Calculations on neutral V$_{O}$ (site 4 of 6) in LuCa$_4$B$_3$O$_{10}$ (space group Cm, no. 8) (36-atom host supercell) with PBEsol yield a calculated widest gap near the Fermi level of 2.463 eV and a calculated gap between filled and empty levels of 2.463 eV.
Calculations on Cd$_{Mo}$ in tetragonal strontium molybdate (site fraction 1/4) with HSE12 (remark: doubtful) yield a calculated widest gap near the Fermi level of 3.823 eV.
With HSE06, we obtain for Zn$_2$CdRb$_2$S$_4$ (space group C2/m, no. 12) a calculated widest gap near the Fermi level of 2.913 eV and a calculated gap between filled and empty levels of 2.913 eV.
Calculations on neutral V$_{Se}$ (site 3 of 5) in GaIn$_7$Te$_3$Se$_5$ (space group P3m1, no. 156) (48-atom host supercell) with r²SCAN+rVV10 yield a calculated widest gap near the Fermi level of 0.477 eV and a calculated gap between filled and empty levels of 0.477 eV.